DFT results

r²SCAN predicts that an O atom (bonded to 2 In and 1 Ga; 2.71 Å from the defect) at an O vacancy holding one H (charge +1; as H on metal; the missing O was bonded to 3 In and 1 Zn; nearest metals In at 2.1 Å, In at 2.3 Å, In at 2.4 Å, Zn at 2.4 Å and Zn at 3.0 Å) in amorphous form of InGaZnO4 (remark: such values missed their lab check; a learned potential made the glass) has a quadrupole coupling C_Q of ¹⁷O of 2.93 MHz and a field-gradient asymmetry η of 0.11.